PBEsol run on Rb2LiCoCl6 (P-3m1), (11-20) surface, 6.8 Å film finished: valence band maximum below the vacuum level = 5.7 eV
HSE06 run on cubic Sr2AgBi (Fm-3m), (110) facet, 5.6 Å thick finished: valence band maximum below the vacuum level = 3.0 eV